Calculated properties

formula & space group & system & functional & result \\
\hline
HfZr2S6 & - & Ta atom occupying a Hf lattice site in a sheet, 1/4 substitution & DFT-r2SCAN & calculated largest energy gap near the Fermi level 1.353 eV; calculated energy gap between occupied and unoccupied states 0.000 eV \\
tetragonal Na2ZnSiSe4 & I-4 & - & PET-MAD-S 1.6 (machine-learned potential) & formation energy per atom -1.0 eV per atom \\
TaNb2Mo5 & Fmmm & - & DFT-PBEsol & DOS near E_F (about ±0.4 eV) 0.585 states/eV per atom \\
monoclinic WB & C2/c & Br atom occupying a B lattice site, 1/14 substitution & r²SCAN+SOC & DOS near E_F (about ±0.4 eV) 0.356 states/eV per atom \\